Simulation summary

r²SCAN gives monoclinic Sr₃UZr₂N₆ in C2/m a 2p orbital population per N atom (occupied states) of 4.2 and an occupied N 2p band centre relative to E_F of -3.62 eV. r2SCAN+U predicts that orthorhombic MgNiRhO₄ in Imma has a Fermi-level DOS projected onto Ni 3d orbitals (per eV per Ni atom) of 0.17, a Fermi-level DOS projected onto Rh 4d orbitals (per eV per Rh atom) of 1.53 and a Fermi-level DOS projected onto O 2p orbitals (per eV per O atom) of 0.28. HSE gives orthorhombic SrCaMgAs₂ in Cmc2₁ a calculated band-gap energy of 1.53 eV. r2SCAN+U gives CsTl2V3F12 in R-3m a m_h (∥ ab) of 4.1 m_0. r²SCAN predicts that orthorhombic La₂NiGaSi₂ in Imm2 has a shortest Ni–Si distance of 2.31 Å, a shortest Ga–Si distance of 2.47 Å, a shortest La–Si distance of 3.10 Å and a shortest La–Ni distance of 3.11 Å. r²SCAN gives monoclinic Y₈IrZn₂ in C2/m a density of states at the Fermi level of 0.54 per eV per atom. r²SCAN gives tetragonal Y₂Pd₄GaAl₃ in P-4m2 a shear modulus of elasticity of 22.8 GPa, a Young's modulus E of 64.1 GPa, a Poisson's coefficient ν of 0.41, a volumetric mass density of 6.82 g/cm³, an incompressibility K of 115 GPa and a universal anisotropic index of 2.2. r²SCAN predicts that cubic Mg₁₇Al₁₂ in I-43m has an interband part of Im ε(ω) at a photon energy of 3 eV of 7.0 and an interband part of Im ε(ω) at a photon energy of 5 eV of 1.2. r2SCAN+rVV10 predicts that rhombohedral HgCdTe₂ in R3m has a 5d orbital population per Hg atom (occupied states) of 10, a barycentre of the filled part of the Hg 5d band referenced to the valence band edge E_v of -6.86 eV, a 4d orbital population per Cd atom (occupied states) of 10, a barycentre of the filled part of the Cd 4d band referenced to the valence band edge E_v of -8.56 eV, a 5s orbital population per Te atom (occupied states) of 1.9 and a barycentre of the filled part of the Te 5s band referenced to the valence band edge E_v of -11.12 eV. r²SCAN predicts that rhombohedral La₆CoIn₂C in R-3 has a ρλ along the worst axis of 29.9 ×10⁻¹⁶ Ω m². r2SCAN+U predicts that SrLaCrSnO6 in Pc has a C46 of 1.1 GPa. r²SCAN gives tetragonal LiSr₂Pd₄As₃ in P-4m2 a reflectance at a wavelength of 450 nm of 36 %, a reflectance at a wavelength of 550 nm of 47 %, a reflectance at a wavelength of 633 nm of 45 % and a reflectance at a wavelength of 650 nm of 45 %.